First-principles data

- near-interface oxygen vacancy in a-SiO2/a-InGaZnO4, 0.8 Å into the amorphous InGaZnO4 from interface 1, total charge +2, reaction: among the atoms of H in the O vacancy + H on a nearby anion, a step that breaks Zn-O, Zn-O, O-H and Si-H and forms Ga-O, Zn-O, Zn-O, O-H and Si-H: HISS + transition-state theory with a kT/h prefactor (remark: one path at one site in one model; a more direct path may be much lower; may include a change elsewhere in the stack; only one step of a longer route, starting from an intermediate; the reactants have a lower arrangement; not checked against measurements) log10 of the ZPE-corrected forward rate constant in s⁻¹ at 125 °C -0.1, log10 of the ZPE-corrected forward rate constant in s⁻¹ at 400 °C 5.4
- C adatom sitting over a second-layer C, with a dangling bond and three Si back-bonds, near the SiO2 interface on polar 4H-SiC faces, 0.5 Å into the amorphous SiO2 from interface 1, the Si face, (0001), of 4H-SiC against SiO2, total charge +1, reaction: among the atoms of C-H + H in a bond of the channel, a step that breaks C-H, Si-C and Si-H and forms C-Si and C-H: HISS + transition-state theory with a kT/h prefactor (remark: one path at one site in one model; a more direct path may be much lower; the same calculation in HSE06 missed its lab check) log10 of the ZPE-corrected forward rate constant in s⁻¹ at 125 °C -0.9, log10 of the ZPE-corrected forward rate constant in s⁻¹ at 400 °C 5.0, log10 of the backward rate constant in s⁻¹, including ZPE correction, at 125 °C -33.6, log10 of the backward rate constant in s⁻¹, including ZPE correction, at 400 °C -14.4
- O vacancy near the interface of SiO2 on polar Al0.25Ga0.75N surfaces, 5.9 Å into the amorphous SiO2 from interface 1, the metal face, (0001), of Al0.25Ga0.75N against SiO2, total charge +1, reaction: among the atoms of Si-H-Si, a step that breaks O-Si and Si-H and forms Ga-O and O-H: HISS + transition-state theory with a kT/h prefactor (remark: one path at one site in one model; a more direct path may be much lower; may include a change elsewhere in the stack; more than one step, with one saddle converged; not checked against measurements) log10 of the ZPE-corrected forward rate constant in s⁻¹ at 125 °C -34.6, log10 of the ZPE-corrected forward rate constant in s⁻¹ at 400 °C -15.0, log10 of the backward rate constant in s⁻¹, including ZPE correction, at 125 °C 7.5, log10 of the backward rate constant in s⁻¹, including ZPE correction, at 400 °C 9.9
- silicon dangling bond back-bonded to three silicon atoms near the interface of HfO2 with Si(001), 0.7 Å into the Si from interface 2, the lower (001) face of Si against HfO2, total charge 0, reaction: Si-H + H′2 → Si-H′ + HH′: r2SCAN + transition-state theory with a kT/h prefactor (remark: one path at one site in one model; the same calculation in HSE06 missed its lab check) log10 of the ZPE-corrected forward rate constant in s⁻¹ at 125 °C -9.6, log10 of the ZPE-corrected forward rate constant in s⁻¹ at 400 °C -0.1, log10 of the backward rate constant in s⁻¹, including ZPE correction, at 125 °C -4.0, log10 of the backward rate constant in s⁻¹, including ZPE correction, at 400 °C 3.1
- a Si dangling bond (backed by two Si and one O) near the interface of HfO2/SiO2 on Si(001) (model 2), 0.5 Å into the Si from interface 1, the upper (001) face of Si against SiO2, total charge 0, reaction: Si• + HCl → Si-Cl + H: r2SCAN+rVV10 + transition-state theory with a kT/h prefactor (remark: one path at one site in one model; not checked against measurements) log10 of the ZPE-corrected forward rate constant in s⁻¹ at 125 °C 8.1, log10 of the ZPE-corrected forward rate constant in s⁻¹ at 400 °C 10.3, log10 of the backward rate constant in s⁻¹, including ZPE correction, at 125 °C 7.4, log10 of the backward rate constant in s⁻¹, including ZPE correction, at 400 °C 9.9
- near-interface Si dangling bond backed by three O, SiO2 on Si(110), 4.3 Å into the amorphous SiO2 from interface 2, total charge 0, reaction: Si-H + H′2 → Si-H′ + HH′: RPBE + transition-state theory with a kT/h prefactor (remark: one path at one site in one model; the same calculation in HSE06 missed its lab check) log10 of the ZPE-corrected forward rate constant in s⁻¹ at 125 °C -16.8, log10 of the ZPE-corrected forward rate constant in s⁻¹ at 400 °C -4.4, log10 of the backward rate constant in s⁻¹, including ZPE correction, at 125 °C -18.7, log10 of the backward rate constant in s⁻¹, including ZPE correction, at 400 °C -5.5
- an O vacancy near the interface of GeO2 on Ge(001) (model 2), 1.5 Å into the Ge from interface 1, total charge +1, reaction: Ge-H-Ge → Ge-Ge + H on a nearby anion: HSE06 + transition-state theory with a kT/h prefactor (remark: one path at one site in one model; not checked against measurements) log10 of the ZPE-corrected forward rate constant in s⁻¹ at 125 °C 2.9, log10 of the ZPE-corrected forward rate constant in s⁻¹ at 400 °C 7.2
- intact Hf–O bond close to the HfO2/GaN(0001) interface, 1.4 Å into the amorphous HfO2 from interface 1, the Ga face, (0001), of GaN against HfO2, total charge 0, reaction: among the atoms of Hf-O + H2, a step that breaks H-H and forms O-H, Hf-H and Hf-H: r2SCAN+rVV10 + transition-state theory with a kT/h prefactor (remark: one path at one site in one model; a more direct path may be much lower; not checked against measurements) log10 of the ZPE-corrected forward rate constant in s⁻¹ at 125 °C 1.8, log10 of the ZPE-corrected forward rate constant in s⁻¹ at 400 °C 6.6, log10 of the backward rate constant in s⁻¹, including ZPE correction, at 125 °C 1.8, log10 of the backward rate constant in s⁻¹, including ZPE correction, at 400 °C 6.6
- N dangling bond (backed by two Si) near the interface of Si3N4 on Si(001), 3.0 Å into the amorphous Si3N4 from interface 1, total charge 0, reaction: N-H + H′2 → N-H′ + HH′: RPBE + transition-state theory with a kT/h prefactor (remark: one path at one site in one model; not checked against measurements) log10 of the ZPE-corrected forward rate constant in s⁻¹ at 125 °C -12.3, log10 of the ZPE-corrected forward rate constant in s⁻¹ at 400 °C -1.8
- an N dangling bond (backed by three Ga) near the interface of Al2O3 on Al0.25Ga0.75N(0001), 1.0 Å into the Al0.25Ga0.75N from interface 2, the N face, (000-1), of Al0.25Ga0.75N against Al2O3, total charge 0, reaction: N-H → bare N + H on a nearby anion: HSE06 + transition-state theory with a kT/h prefactor (remark: one path at one site in one model; not checked against measurements) log10 of the ZPE-corrected forward rate constant in s⁻¹ at 125 °C -7.4, log10 of the ZPE-corrected forward rate constant in s⁻¹ at 400 °C 1.1
- near-interface O vacancy in a-SiO2/β-Ga2O3(-201), 2.9 Å into the β-Ga2O3 from interface 1, total charge 0, reaction: the O vacancy + H2 → 2 H on its cations: HISS + transition-state theory with a kT/h prefactor (remark: one path at one site in one model; not checked against measurements) log10 of the ZPE-corrected forward rate constant in s⁻¹ at 125 °C 7.2, log10 of the ZPE-corrected forward rate constant in s⁻¹ at 400 °C 9.8, log10 of the backward rate constant in s⁻¹, including ZPE correction, at 125 °C -8.6, log10 of the backward rate constant in s⁻¹, including ZPE correction, at 400 °C 0.4
- threefold-coordinated Si atom with one dangling bond and three N neighbours, near the interface between Si3N4 and the polar faces of Al0.25Ga0.75N, 1.0 Å into the amorphous Si3N4 from interface 2, the N face, (000-1), of Al0.25Ga0.75N against Si3N4, total charge 0, reaction: Si-H + NH3 → Si-NH2 + H2: RPBE + transition-state theory with a kT/h prefactor (remark: one path at one site in one model; not checked against measurements) log10 of the ZPE-corrected forward rate constant in s⁻¹ at 125 °C -7.7, log10 of the ZPE-corrected forward rate constant in s⁻¹ at 400 °C 0.9, log10 of the backward rate constant in s⁻¹, including ZPE correction, at 125 °C -1.7, log10 of the backward rate constant in s⁻¹, including ZPE correction, at 400 °C 4.5